DFT results

When an O atom (bonded to 2 In, 1 Ga and 1 Zn; 2.73 Å from the defect) at an O vacancy (charge 0; the missing O was bonded to 1 In, 2 Ga and 1 Zn; nearest metals Ga at 1.5 Å, Ga at 1.7 Å, Zn at 2.2 Å, In at 2.4 Å and Ga at 3.5 Å) in non-crystalline InGaZnO4 is calculated with r2SCAN (remark: such values missed their lab check; a learned potential made the glass), the NQCC C_Q for ¹⁷O is -1.85 MHz and the quadrupole asymmetry parameter η is 0.54.